Q: What does PBEsol give for Ti7In4 in R-3m, no. 166 (+1% strain along [0001], no Poisson relaxation) (remark: doubtful)?
A: The largest on-site spin moment is 0.351 μ_B.